Computed values

We ran r²SCAN+rVV10 on SrSb4 [Im-3m] and found that its energy width ΔE of the transparent range above the lowest plasmon resonance is 0.00 eV, its width of the spectral range with hyperbolic behavior is 0.00 eV, its C* value in CIELAB colour space is 1, its CIE L* is 94, its CIELAB a* is 0.00 and its b* color value (+ yellow, − blue) is 1.

When Ta₃Ca₄KS₁₂ [#122] is calculated with HSE, the computed band-gap energy is 3.32 eV.

We ran HSE06 with spin-orbit coupling on Pb₂Sc₂Ba₂O [#139] and found that its HSE06+SOC band gap is 0.00 eV.

When BiOAt [#129] is calculated with r²SCAN+rVV10, the atomic volume is 25.7 Å³ per atom.